Calculated properties

Q: What does LAK on r²SCAN geometries give for an O atom (bonded to 1 In, 1 Ga and 2 Zn; 3.79 Å from the defect) at interstitial H (charge -1; as a hydroxyl; nearest metals Ga at 2.3 Å, Zn at 2.4 Å, Zn at 2.7 Å, Ga at 2.8 Å and In at 2.9 Å) in amorphous InGaZnO4 of low density (5.53 g/cm³) (remark: such values missed their lab check; a learned potential made the glass; metals trap two of the electrons, and in HSE06 such forms are almost never as stable as charge +1)?
A: The quadrupole coupling C_Q of ¹⁷O is 2.45 MHz.

Task: estimate the HSE06 on r²SCAN geometries result for an O atom (bonded to 3 In and 1 Zn; 3.83 Å from the defect) at an O vacancy holding two H (charge +2; as one H on metal and a hydroxyl; the missing O was bonded to 4 In and 1 Zn; nearest metals Zn at 2.0 Å, In at 2.3 Å, In at 2.6 Å, In at 2.7 Å and In at 2.8 Å) in amorphous In-Zn mixed oxide with a molar In-to-Zn ratio of 5:1 (remark: such values missed their lab check; a learned potential made the glass).
Answer: quadrupole coupling C_Q of ¹⁷O 1.64 MHz

Q: What does HSE06 on r²SCAN geometries give for an O atom (bonded to 3 In; to 4 In without the defect; 3.02 Å from the defect) at an O vacancy (charge +2; the missing O was bonded to 4 In; nearest metals In at 2.3 Å, In at 2.3 Å, In at 2.5 Å, In at 3.0 Å and In at 3.2 Å) in amorphous In-Ga mixed oxide with a molar In-to-Ga ratio of 3:1 (remark: such values missed their lab check; a learned potential made the glass; includes a lasting rearrangement of the glass)?
A: The quadrupole coupling C_Q of ¹⁷O is 5.70 MHz.

Task: estimate the LAK on r²SCAN geometries result for an O atom (bonded to 2 In and 1 Zn at 1.97 to 2.26 Å) in amorphous In-Ga-Zn oxide (In:Ga:Zn = 3:1:1) (defect-free, quenched sample 2) (remark: such values missed their lab check; a learned potential made the glass).
Answer: quadrupole coupling C_Q of ¹⁷O 3.17 MHz

Q: What does r2SCAN give for an O atom (bonded to 3 In; 3.61 Å from the defect) at an O vacancy holding one H (charge +1; as H on metal; the missing O was bonded to 4 In; nearest metals In at 2.0 Å, In at 2.1 Å, In at 2.2 Å, In at 2.8 Å and In at 3.7 Å) in amorphous In-Ga-Zn-O (In:Ga:Zn = 4:1:1) (remark: such values missed their lab check; a learned potential made the glass)?
A: The quadrupole coupling C_Q of ¹⁷O is 4.86 MHz and the field-gradient asymmetry η is 0.43.

Q: What does r2SCAN give for an O atom (bonded to 4 Zn; 3.73 Å from the defect) at interstitial H (charge -1; as a hydroxyl; nearest metals Zn at 2.5 Å, Zn at 2.5 Å, Zn at 2.5 Å, Zn at 2.6 Å and Zn at 3.1 Å) in amorphous In-Ga-Zn-O (In:Ga:Zn = 1:1:4) (remark: such values missed their lab check; a learned potential made the glass; metals trap two of the electrons, and in HSE06 such forms are almost never as stable as charge +1)?
A: The quadrupole coupling C_Q of ¹⁷O is 2.33 MHz and the field-gradient asymmetry η is 0.27.

Q: What does HSE06 on r²SCAN geometries give for an O atom (bonded to 2 In and 1 Zn; 2.71 Å from the defect) at an O vacancy (charge 0; the missing O was bonded to 3 In and 1 Ga; nearest metals Ga at 1.7 Å, In at 2.2 Å, In at 2.5 Å, In at 2.6 Å and Zn at 3.1 Å) in amorphous In-Ga-Zn oxide (In:Ga:Zn = 1:3:2) (remark: such values missed their lab check; a learned potential made the glass)?
A: The quadrupole coupling C_Q of ¹⁷O is 5.62 MHz.

Q: What does r²SCAN with semicore states give for an O atom (bonded to 1 In and 2 Ga at 1.87 to 2.06 Å) in amorphous In-Ga mixed oxide with a molar In-to-Ga ratio of 1:1 (pristine structure from quench run 3) (remark: such values missed their lab check; a learned potential made the glass)?
A: The quadrupole coupling C_Q of ¹⁷O is 3.92 MHz.